{"formula": "Cd2MgTe3 (110)", "sg": "Cmc21, #36", "case": "film 9.0 angstroms in thickness", "xc": "HSE06 hybrid DFT", "E_vac − E_VBM [eV]": 6.1}
{"formula": "InSbSSe2", "case": "neutral vacant Se site (VSe) (next to 3 Sb) in a sheet, 35 atoms/cell", "xc": "DFT (PBEsol)", "remark": "doubtful", "E_vac − E_VBM [eV]": 5.1}
{"formula": "NiAs-type MgSe (11-20)", "case": "film 11.5 angstroms in thickness", "xc": "MS2", "E_vac − E_VBM [eV]": 6.1}
{"formula": "CuP2BiSe6", "sg": "R-3, #148", "case": "two-dimensional structure, 1-layer", "xc": "rev-vdW-DF2", "remark": "doubtful", "E_vac − E_VBM [eV]": 6.0}
{"formula": "In3GaTe4", "case": "sheet", "xc": "vdW-DF-cx", "E_vac − E_VBM [eV]": 5.5}
{"formula": "In2Ga2N3As", "sg": "Cm", "case": "(010) surface, 5.1 Å film", "xc": "DFT (PBEsol)", "E_vac − E_VBM [eV]": 5.1}
{"formula": "SnPbMgSe3 (11-20)", "sg": "P3m1, #156", "case": "film 4.1 angstroms in thickness", "xc": "HISS", "E_vac − E_VBM [eV]": 5.7}
{"formula": "SnHfO4", "case": "(001)-oriented film, thickness: approx. 10 Å, indexing: ordered cell", "xc": "rev-vdW-DF2", "E_vac − E_VBM [eV]": 6.9}
{"formula": "CaAg2Se2", "sg": "P-3m1", "case": "(11-20) surface, 8.6 Å film", "xc": "DFT (PBEsol)", "E_vac − E_VBM [eV]": 4.7}
{"formula": "TeSe (010)", "sg": "P212121, #19", "case": "film 6.6 angstroms in thickness", "xc": "PBEsol+D3(BJ)", "E_vac − E_VBM [eV]": 4.6}
{"formula": "Ga3NPSb (010)", "sg": "Cm, #8", "case": "film 5.6 angstroms in thickness", "xc": "DFT-LDA", "E_vac − E_VBM [eV]": 5.2}
{"formula": "SnGe8C (11-20)", "sg": "R3m, #160", "case": "film 7.9 angstroms in thickness", "xc": "r2SCAN meta-GGA", "E_vac − E_VBM [eV]": 4.6}
{"formula": "HfS2", "sg": "R-3m, #166", "case": "two-dimensional structure, 1-layer", "xc": "MGGAC", "E_vac − E_VBM [eV]": 7.1}
{"formula": "ordered Ga0.6Al0.4P (100)", "sg": "Imm2, #44", "case": "film 7.7 angstroms in thickness", "xc": "DFT (PBEsol)", "E_vac − E_VBM [eV]": 5.5}
{"formula": "NbFrF6 (11-20)", "sg": "R-3, #148", "case": "film 12.2 angstroms in thickness", "xc": "r2SCAN meta-GGA", "E_vac − E_VBM [eV]": 9.9}
{"formula": "Ba2AuCuAs2", "sg": "P-6m2", "case": "(11-20) surface, 11.0 Å film", "xc": "r2SCAN+D3(BJ)-ATM+SOC", "E_vac − E_VBM [eV]": 3.3}
{"formula": "HgCu2SiS4 (100)", "sg": "I-42m, #121", "case": "film 5.4 angstroms in thickness", "xc": "HSEsol+SOC", "E_vac − E_VBM [eV]": 6.5}
{"formula": "Bi2Ba2O2Te3 (010)", "sg": "C2/m, #12", "case": "film 4.3 angstroms in thickness", "xc": "HSE06 hybrid DFT", "E_vac − E_VBM [eV]": 5.2}
{"formula": "TiZr2Hf2Se10", "sg": "Cm, #8", "case": "two-dimensional structure, 1-layer", "xc": "r2SCAN meta-GGA", "E_vac − E_VBM [eV]": 5.8}
{"formula": "In2Al3PAs4", "sg": "Cm", "case": "(010) surface, 8.2 Å film", "xc": "DFT (PBEsol)", "E_vac − E_VBM [eV]": 5.3}
{"formula": "Na2AgAsS4", "sg": "I-4", "case": "(100) surface, 7.0 Å film", "xc": "TASK", "E_vac − E_VBM [eV]": 6.1}
{"formula": "AlGaSeS", "sg": "P3m1, #156", "case": "two-dimensional structure, thickness of 4 layers", "xc": "HSE06+D3", "remark": "doubtful", "E_vac − E_VBM [eV]": 4.4}
{"formula": "TaSrF7 (010)", "sg": "P21/m, #11", "case": "film 3.6 angstroms in thickness", "xc": "DFT-LDA", "E_vac − E_VBM [eV]": 8.8}
{"formula": "Cd6S5Te", "sg": "C2", "case": "(100) surface, 18.9 Å film", "xc": "HSE06@PBE", "E_vac − E_VBM [eV]": 6.2}